KZnAl2P3 [#40] by DFT-HSE06 => calculated smallest direct band-gap energy Eg,dir 1.28 eV
CsCuZnTiS4 [#3] by HSEsol, of the electrons alone, at long wavelengths => refractive index anisotropy (Δn) 0.340, index of refraction 1.978